Computed values

Task: estimate the hybrid DFT (HSE06) result for MoSe2Sn2Te4 (P3m1, trigonal) (remark: doubtful: it includes the strain energy of another functional's geometry).
Answer: formation enthalpy -0.02 eV atom⁻¹

Task: estimate the SCAN+rVV10 result for C6H4N2O4 (P21/c).
Answer: me* 2.88 m_0

Task: estimate the hybrid DFT (HSE06) result for C7Si6Sn (Imm2, orthorhombic).
Answer: formation enthalpy -0.11 eV atom⁻¹

Q: What does PET-OMat-S (machine-learned potential) give for CeGa (Cmcm) (+1% biaxial strain in the (001) plane)?
A: The cell volume per atom is 25.9 A^3/atom.

Q: What does DFT-PBEsol give for Pd4ScSr2YZn4 (C2/m, monoclinic)?
A: The density of states N(E) averaged over approximately EF ± 0.4 eV is 0.598 states/eV per atom, the G_VRH is 19.10 GPa, the E_VRH is 52.09 GPa, the Poisson's ratio (Hill) is 0.364, the longitudinal sound velocity vl (polycrystalline) is 3.669 km s⁻¹ and the aggregate shear-wave velocity VS is 1.698 km s⁻¹.

Task: estimate the DFT (r2SCAN) result for ordered Hf0.5Ti0.5Si2C3 (Cm, monoclinic).
Answer: absorption edge at α = 10 μm⁻¹ 2.666 eV, R(589 nm) 32.13 %, refractive index at 589 nm 3.615, extinction coefficient κ (λ = 589 nm) 0.081, refractive index at 193 nm 2.126 and extinction coefficient κ (λ = 193 nm) 1.664

Q: What does DFT (r2SCAN) give for Mg4CuO5 (I4/m)?
A: The formation enthalpy is -2.54 eV atom⁻¹.

Task: estimate the DFT-PBEsol result for Mg3Se2Sn2Te3 (C2/m, monoclinic).
Answer: elastic-constant Debye temperature TD 250.6 K